First-principles data

B3LYP-D4/C-PCM predicts that the second transition state in the aqueous cleavage of the Si-O bond of SiH2(OH)-OSiH3 (a cluster model of hydrogen silsesquioxane) by HF (3 further explicit waters, etchant at 1 mol/L, associative path; at this point: H transfer) has a Si-O bond distance (bond to the leaving group) of 1.916 angstrom and an abs(ν<sub>imag</sub>) of 534 cm-1.
B3LYP-D4/C-PCM predicts that the fourth transition state in the aqueous cleavage of the Si-O bond of Si(OH)3-OSi(OH)3 (a cluster model of SiO2) by water (helped by NH4⁺) (3 further explicit waters, etchant at 1 mol/L, associative path; at this point: Si-O breaks) has a Si-O bond distance (bond to the leaving group) of 2.176 angstrom and an abs(ν<sub>imag</sub>) of 78 cm-1.
B3LYP-D4/C-PCM gives the second transition state in the aqueous cleavage of the Si-O bond of Si(OSiH3)2(OH)-OSiH3 (a cluster model of SiO2) by water (helped by ethylenediamine) (3 further explicit waters, etchant at 1 mol/L, associative path; at this point: H transfer) a Si-O bond distance (bond to the leaving group) of 1.762 angstrom and an abs(ν<sub>imag</sub>) of 576 cm-1.
B3LYP-D4/C-PCM gives the second transition state in the aqueous cleavage of the Si-O bond of Si(OH)3-OHf(OH)3 (a cluster model of a silicate of Hf) by F⁻ (3 further explicit waters, etchant at 1 mol/L, associative path; at this point: Si-O breaks) a Si-O bond distance (bond to the leaving group) of 2.235 angstrom and an abs(ν<sub>imag</sub>) of 170 cm-1.
B3LYP-D4/C-PCM gives the first intermediate in the aqueous cleavage of the Si-O bond of SiF2-O in the ring SiF2O(SiH2O)4 (a cluster model of SiO2) by acid hydrolysis with H3O⁺ (3 further explicit waters, etchant at 1 mol/L, associative path; at this point: adduct) a Si-O bond distance (bond to the leaving group) of 1.660 angstrom.
B3LYP-D4/C-PCM gives the first transition state in the aqueous cleavage of the Si-O bond of Si(OSiH3)3-OH (a cluster model of SiO2) by NH2OH (by its O) (3 further explicit waters, etchant at 1 mol/L, associative path; at this point: Si-O forms) a Si-O bond distance (bond to the leaving group) of 1.620 angstrom, an abs(ν<sub>imag</sub>) of 99 cm-1, a d(Si–O) of the forming bond of 2.446 angstrom and an entering group–reaction centre–leaving group angle of 82 degrees.
B3LYP-D4/C-PCM predicts that the fourth transition state in the aqueous cleavage of the Si-O bond of SiF3-OSO2OH (a cluster model of SiO2 in sulfuric acid) by F⁻ (3 further explicit waters, etchant at 1 mol/L, associative path; at this point: Si-O breaks) has a Si-O bond distance (bond to the leaving group) of 2.168 angstrom and an abs(ν<sub>imag</sub>) of 35 cm-1.
B3LYP-D4/C-PCM gives the first intermediate in the aqueous cleavage of the Si-O bond of SiF3-OB(OH)2 (a cluster model of borosilicate glass) by F⁻ (3 further explicit waters, etchant at 1 mol/L, associative path; at this point: adduct) a Si-O bond distance (bond to the leaving group) of 1.642 angstrom.